First-principles data

| Formula | Symmetry | System | Functional | Remark | ΔE_f [eV] |
|---|---|---|---|---|---|
| HfSnS2Se2 | - | neutral Hf vacancy in a sheet, 36-atom cell, from the pure elements | r2SCAN | doubtful: it includes the strain energy of another functional's geometry | 6.7 |
| Ti3Al3Si2C4 | No. 156 | neutral Si vacancy (site 2 of 2), 48-atom cell, from the pure elements | PBE | doubtful: it includes the strain energy of another functional's geometry | 0.7 |
| magnesium orthosilicate | No. 227 | neutral Mg vacancy, 56-atom cell, from the pure elements | PBEsol | - | 8.3 |
| SnSi2Ge3 | No. 156 | neutral Sn vacancy, 24-atom cell, from the pure elements | r2SCAN | doubtful: it includes the strain energy of another functional's geometry | 2.2 |
| GaAlP2 | No. 160 | neutral P vacancy (next to 3 Al and 1 Ga), 28-atom cell, from the pure elements | PBE | - | 4.1 |
| CdZnO2 | No. 156 | neutral Cd self-interstitial, 36-atom cell, from the pure elements | PBEsol | - | 1.8 |
| tungsten disulfide | - | neutral W vacancy in a sheet, 36-atom cell, W-rich | PBEsol | - | 7.1 |
| TaNbC | No. 12 | neutral C vacancy, under +1.5% of biaxial strain in the (11-20) plane, 24-atom cell, from the pure elements | optB88-vdW | doubtful: it includes the strain energy of another functional's geometry | 3.2 |
| GaAs | Cmc21 | neutral As vacancy, under +1% of biaxial strain in the (10-10) plane, 32-atom cell, As-rich | PBEsol+D3 | doubtful: it includes the strain energy of another functional's geometry | 3.2 |
| Ru2Al3 | No. 139 | neutral Al-on-Ru antisite, 25-atom cell, Al-rich | PBEsol | - | -0.1 |
| magnesium germanium nitride | No. 166 | neutral Mg vacancy, 28-atom cell, from the pure elements | MACE-MPA-0+D3(BJ) (machine-learned potential) | - | 3.7 |
| Hf2CN | P4/mmm | neutral Hf vacancy (next to 2 C and 4 N), 32-atom cell, from the pure elements | r2SCAN | - | 4.1 |
| barium calcium tungstate | No. 87 | neutral Ba vacancy, 30-atom cell, from the pure elements | PBE | doubtful: it includes the strain energy of another functional's geometry | 8.8 |
| HZO | No. 115 | neutral Zr vacancy, 24-atom cell, from the pure elements | SevenNet-l3i5+D3(BJ) (machine-learned potential) | - | 16.3 |
| NbSe2 | - | neutral Se vacancy in a sheet, 36-atom cell, Nb-rich | PBEsol | - | 0.6 |
| Bi2Sb2Se3Te3 | - | neutral Te-on-Se antisite (next to 3 Bi and 3 Sb) in a sheet, 20-atom cell, from the pure elements | LDA | doubtful: it includes the strain energy of another functional's geometry | 0.4 |
| NbWS2Se2 | P3m1 | neutral S-on-Se antisite (next to 3 W), 24-atom cell, from the pure elements | PET-OMat-S (machine-learned potential) | doubtful: it includes the strain energy of another functional's geometry | -0.4 |
| B2NP | No. 160 | neutral N vacancy, 28-atom cell, from the pure elements | PBE | doubtful: it includes the strain energy of another functional's geometry | 1.9 |
| La4Se3O4 | No. 38 | neutral La vacancy (site 2 of 3), 33-atom cell, from the pure elements | MACE-MPA-0+D3(BJ) (machine-learned potential) | - | 9.1 |
| sodalite-type tetracalcium trialuminate | - | neutral O vacancy (4-fold site), 46-atom cell, from the pure elements | MACE-MPA-0 (machine-learned potential) | - | 6.7 |
| InGaSSe | No. 187 | neutral S vacancy, 32-atom cell, from the pure elements | SevenNet-l3i5+D3(BJ) (machine-learned potential) | - | 2.1 |
| Sb4Se3Te3 | No. 2 | neutral Sb-on-Te antisite (3-fold site), 30-atom cell, from the pure elements | PBE+D3(BJ) | - | 0.6 |
| MgZn2O3 | No. 36 | neutral Zn vacancy (site 1 of 2), 24-atom cell, from the pure elements | PBE | - | 5.6 |
| InAl3O6 | Cm | neutral Al vacancy (site 1 of 3), 30-atom cell, from the pure elements | MACE-MPA-0 (machine-learned potential) | - | 10.9 |